Computed values

interstitial H near the interface of amorphous SiO$_{2}$ on amorphous InGaZnO$_{4}$ (model 2), 2.0 Å into the amorphous SiO2 from interface 2, bonded to 1 O at charge +1, bonded to 1 Ga + 1 In at charge -1 by r2SCAN meta-GGA (remark: one site in one model; shallow levels aren't counted) => Fermi-level-independent charge state in the band gap of amorphous InGaZnO$_{4}$ 1 e